Computed values

[HSE06 on r2SCAN geometries] amorphous In-Ga-Zn oxide (In:Ga:Zn = 3:1:2), Zn atom (bonded to 5 O at 2.02 to 2.12 Å), defect-free, quenched sample 4 (remark: such values missed their lab check; a learned potential made the glass): ⁶⁷Zn quadrupole coupling C_Q (eQV_zz/h) = -18.3 MHz
[r2SCAN-D4//PBE0-D3(BJ)] the gas-phase reaction AlMe3(AsH3) → AlMe3 + AsH3 (remark: this method missed its lab check): bond dissociation energy at 298 K (as an enthalpy) = 32.5 kJ mol⁻¹
[r2SCAN+rVV10] fluorinated (-111)-oriented slab of monoclinic ZrO2 with 18.0 × 10¹⁴ fluorine atoms per cm², reaction Zr* + 4 F* + HNMe2(g) → Zr vacancy + ZrF3(NMe2)(g) + HF(g) at a top Zr atom (originally bonded to already come out onto the surface, 6.4 Å from its site, and has 6 F), in a rebuilt form of the surface, 1.33 nm² cell (remark: this method missed its lab check on which materials etch; the surface has many rebuilt forms, and lower ones may exist; the surface is metastable, as it has a lower form): energy of the overall reaction per atom removed = 3.66 eV
[r2SCAN+rVV10] monoclinic (P21/c) Hf0.5Zr0.5O2 with Gd on 18.8% of the cation sites and compensating vacancies on 4.69% of the O sites, stress-free, one quasi-random Hf13Zr13Gd6O61 cell: Z*(Gd), mean = 3.95 e, Z*(Hf), mean = 5.13 e, Z*(Zr), mean = 5.12 e, Z*(O), mean = -2.57 e
[B2GP-PLYP-D3(BJ)//ωB97X-D3(BJ)] loss of NH2 from InF(NH2)2 to give InF(NH2) in the gas phase (remark: not checked against measurements): bond dissociation energy (BDE) at 0 K = 2.93 eV
[CCSD(T)//ωB97X-D3(BJ)] dissociative ionization of gaseous Ga(SiH3)2 to Ga(SiH3)⁺ + SiH3 + 2e⁻ by electron impact (remark: not checked against measurements): 0 K thermochemical threshold energy = 8.86 eV
[rev-vdW-DF2] pseudomorphic Re on bare cubic TaN(100) (remark: the same calculation in r2SCAN+rVV10 missed its lab check on wetting; depends on the slab's thickness, as the crystal is unstable; includes a change of the substrate itself; a form with a torn or sheared substrate is lower; a soft, vacancy-free slab, unlike the real crystal; the slab's layers can slide, which moves energies by 0.2 eV): incremental formation energy per atom of layer 2 vs. unstrained bulk metal = -0.50 eV
[r2SCAN+rVV10] Cl2/Si(100)-(2×1)-Cl (one Cl bonded to each dimer atom), coverage 0.85 per nm², intact (remark: not checked against measurements; at best metastable, as a reacted form is lower in r2SCAN+rVV10): energy of adsorption, negative when adsorption is favorable = -0.18 eV